Calculated properties

Crystal, Symmetry, System, Functional, Remark, Result
monoclinic Al₄In₃As₄Sb₃, #8, "In_Sb⁰ (site 1 of 3), 42-atom host supercell", r²SCAN+D4, "doubtful: the moment doesn't fit the electron count, so bands are partly filled on this k-mesh", net spin moment of the cell 1.111 μB; largest spin moment on one atom 0.152 μB
GdCuOSe, P4/nmm, "As substituting for Se, 1 in 8", HSE06 hybrid DFT, doubtful, net spin moment of the cell 55 μB
Ni3Au5, Cmmm, "Pd substituting for Ni (next to 8 Au and 4 Ni), 1 in 12", DFT (PBEsol), doubtful, net spin moment of the cell 1.545 μB
Al6PAs5, C222, "Sn substituting for As (site 1 of 3), 1 in 10", optB86b-vdW, doubtful, net spin moment of the cell 0.002 μB; largest spin moment on one atom 0.000 μB
monoclinic InNa₃P₂O₈, #12, "Sn_P, 1-in-8 replacement", mBEEF, -, net spin moment of the cell 1 μB; largest spin moment on one atom 0.676 μB
PbGeP2O8, C2/c, "In substituting for Ge, 1 in 4", r2SCAN meta-GGA, -, net spin moment of the cell 1 μB; largest spin moment on one atom 0.099 μB
wurtzite MgSe, -, "Bi_Mg, 1-in-24 replacement", AM05, -, net spin moment of the cell 1 μB; largest spin moment on one atom 0.557 μB
zircon-type ScVO4, I41/amd, "Ga substituting for V, 1 in 8", DFT (PBEsol), -, net spin moment of the cell 2 μB; largest spin moment on one atom 0.292 μB
M'-YTaO4, P2/c, "Ca substituting for Y, 1 in 4", r2SCAN meta-GGA, -, net spin moment of the cell 0.955 μB; largest spin moment on one atom 0.072 μB
antiperovskite Ca3SnO, Pm-3m, "C substituting for O, 1 in 8", SCAN, "doubtful: the moment doesn't fit the electron count, so bands are partly filled on this k-mesh", net spin moment of the cell 1.25 μB; largest spin moment on one atom 0.137 μB
InGa6P3Sb4, Cm, "neutral P-on-Ga antisite (site 3 of 6), 42-atom cell", M08-SO, doubtful, net spin moment of the cell 0.500 μB; largest spin moment on one atom 0.071 μB
rhombohedral In₂CdGeO₆, #146, "V_In⁰ (site 1 of 2), 40-atom host supercell", DFT (PBEsol), -, net spin moment of the cell 2.999 μB; largest spin moment on one atom 0.404 μB